SrCu₂Sb₂ [P-3m1, #164] by DFT-r2SCAN => electronic DOS in a window of about ±0.2 eV centered on the Fermi energy 0.463 states/eV per atom
Zr₂N [P4₂/mnm, #136], constrained to the Ti₂N lattice by rSCAN => electronic DOS in a window of about ±0.2 eV centered on the Fermi energy 0.487 states/eV per atom
CoPdGeSi [Pmn2₁, #31] by DFT-PBE => electronic DOS in a window of about ±0.2 eV centered on the Fermi energy 0.339 states/eV per atom
ordered In₀.₅Ga₀.₅P₀.₇₅Sb₀.₂₅ [P3m1, #156] by rev-vdW-DF2 (remark: doubtful) => electronic DOS in a window of about ±0.2 eV centered on the Fermi energy 0.107 states/eV per atom
Mn₃NiN [Pm-3m, #221], +1.5% uniaxial deformation along [001], cell otherwise fixed by DFT-PBEsol => electronic DOS in a window of about ±0.2 eV centered on the Fermi energy 0.968 states/eV per atom, spin polarisation near the Fermi level -2.50 %, maximum atom-resolved spin moment 2.036 μ_B, strain-induced change in total energy 1.269 meV per atom, applied uniaxial stress (σ > 0 for tension) 3.354 GPa
Sc2AlP3 [P-6m2], at 5 GPa by DFT-r2SCAN => electronic DOS in a window of about ±0.2 eV centered on the Fermi energy 0.159 states/eV per atom
Hf₂Ta₃C₅ [R-3m, #166], biaxial ε_∥ = +1%, (0001) plane by DFT (LDA) => electronic DOS in a window of about ±0.2 eV centered on the Fermi energy 0.277 states/eV per atom
ordered Si₀.₅Ge₀.₅ [Iba2, #45], biaxial ε_∥ = +1.2%, (001) plane by DFT-PBEsol (remark: doubtful) => electronic DOS in a window of about ±0.2 eV centered on the Fermi energy 0.144 states/eV per atom